Calculated properties

t-zirconium dioxide, +2% [100] uniaxial strain
functional: GGA-PBEsol
total energy per atom referenced to zero strain: 3.028 meV atom⁻¹
applied uniaxial stress (σ > 0 for tension): 4.535 GPa